Computed values

1. Ti4CN3 (Cmmm): revTPSS (remark: doubtful: it includes the strain energy of another functional's geometry) E_f -1.6 eV atom⁻¹
2. HfZrSn2S4Se4 (C2/m): r2SCAN+rVV10 (remark: doubtful: it includes the strain energy of another functional's geometry) E_f -1.1 eV atom⁻¹
3. CoNi (P4/nmm): PET-OMat-S (machine-learned potential) E_f 0.0 eV atom⁻¹
4. HgMgSeTe (P-4m2): DFT (r2SCAN) E_f -0.7 eV atom⁻¹
5. ordered Cd0.625Hg0.375S (P3m1), ordered, space group P3m1, 25% unlike pairs: BEEF-vdW E_f -0.4 eV atom⁻¹
6. MgHF (I41md): DFT (LDA) (remark: doubtful: it includes the strain energy of another functional's geometry) E_f -2.0 eV atom⁻¹
7. Pt4NiAl2Co3 (Amm2): DFT (r2SCAN) (remark: doubtful: it includes the strain energy of another functional's geometry) E_f -0.5 eV atom⁻¹
8. Pt2NiPdSe8 (P-1): hybrid DFT (HSE06) (remark: doubtful: it includes the strain energy of another functional's geometry) E_f -0.4 eV atom⁻¹
9. Cs2CuBrCl6 (I4/mmm): DFT-PBEsol E_f -1.1 eV atom⁻¹
10. TaPd8 (I4/mmm): hybrid DFT (HSE06) E_f -0.4 eV atom⁻¹
11. Ta3GeN (Cmcm): PET-OMat-S (machine-learned potential) E_f -0.6 eV atom⁻¹
12. CaHf2Pt3 (P4/mmm): AM05 (remark: doubtful: it includes the strain energy of another functional's geometry) E_f -1.0 eV atom⁻¹
13. GaNbF8 (Cmmm): SevenNet-0 (machine-learned potential) E_f -2.7 eV atom⁻¹
14. In2AlSe4 (I-4): PET-MAD-S 1.6 (machine-learned potential) E_f -0.7 eV atom⁻¹
15. PbHgSn2SeS3 (Cm): DFT-PBEsol E_f -0.4 eV atom⁻¹
16. Sn2CdO3 (P21/m): vdW-DF-C09 (remark: doubtful: it includes the strain energy of another functional's geometry) E_f -1.2 eV atom⁻¹